Calculated properties

crystal; symmetry; theory; result
Mn3S16; P-1; PBE; "crystal density 2.14 g cm⁻³; decomposition energy (negative if stable) 61 meV/atom; cohesive energy 3.41 eV atom⁻¹"
NaCrF3; Pnma; r2SCAN+U; mean atomic volume 12.7 Å³/atom